Calculated properties

Within SevenNet-0 (machine-learned potential), a neutral As vacancy in Nb2CAs MAX phase (P63/mmc) (32-atom cell, from the pure elements) is found to have a formation enthalpy of 1.47 eV. ordered AlAs0.5P0.5 (P-4m2) was studied in LDA, where its calculated density equals 3.131 g cm⁻³, its mean distance to the closest neighbouring atom equals 2.384 angstrom, its mean nearest-neighbour (NN) distance of phosphorus for a coordination number of 4 equals 2.370 angstrom and its mean nearest-neighbour (NN) distance of arsenic for a coordination number of 4 equals 2.424 angstrom. PtHfTe4 (C2/m) was studied in PBE+D3(BJ) (remark: doubtful: the cell and its end members may not have kept one structure), where its energy relative to the composition-weighted average of PtTe2 and HfTe2 in their P-3m1 forms equals 147.0 meV per atom. Within PBEsol, V5S4(110) surface (I4/m) (6.3 Å slab) is found to have a work function φ of 3.67 eV. Bi_Ge (site 2 of 2) in ordered Ge2.5Si0.5N4 (I-4) (20% Bi substitution) was studied in PBE, where its unit-cell edge length a equals 7.027 angstrom, its length of lattice vector c equals 7.134 angstrom, its average distance from the dopant site to its 4 nearest neighbors equals 2.127 angstrom and its ΔV/V (per-atom volumes) equals 10.37 %. zincblende Si0.5Ge0.5 (F-43m) was studied in GFN1-xTB (tight binding), where its longitudinal sound velocity vl (polycrystalline) equals 5.957 km/s, its isotropic aggregate VS equals 3.283 km/s and its elastic Debye temperature θD equals 382.2 K. InNi2La2(101) surface (P4/mbm) (5.2 Å slab) was studied in r2SCAN, where its work function φ equals 2.59 eV. Within HSE06, the (11-20) surface of Cd3SSeTe (P3m1) (4.3 Å film) is found to have a CBM depth below vacuum of 3.29 eV.